Computed values

| formula | space group | method | λ at the reflectance dip [nm] | reflectance at the dip [%] |
|---|---|---|---|---|
| Zn$_{2}$Ga$_{8}$Al | C2/m | r2SCAN | 670 | 74 |
| LuCoC2 | Amm2 | r2SCAN | 500 | 34 |
| Sc$_{2}$Ni$_{6}$C | P4/mmm | r2SCAN | 440 | 46 |
| Sc2RuAl | Fm-3m | r2SCAN | 700 | 41 |
| ZrPd$_{2}$Zn$_{2}$ | C2/m | r2SCAN | 390 | 43 |
| Ca$_{2}$GeN$_{2}$ | Cmce | r2SCAN | 610 | 18 |
| CaCuAuGa2 | I-4m2 | r2SCAN | 720 | 67 |
| Ca$_{6}$AgIn | I4/mmm | r2SCAN | 420 | 36 |
| Hf4GaSnN2 | P-6m2 | r2SCAN | 600 | 50 |
| Y$_{3}$Zn$_{3}$Si$_{2}$ | Cmcm | r2SCAN | 400 | 36 |
| GdRuSi | P4/nmm | r2SCAN | 400 | 36 |
| Sr$_{3}$Ag$_{2}$Au$_{3}$ | Cmcm | r2SCAN | 690 | 56 |